Calculated properties

DFT-r2SCAN run on CaIr2Ge2 (space group I4/mmm), (103) surface, ending in Ir over Ge finished: outer atoms move out from slab middle (Ir) = -0.35 Å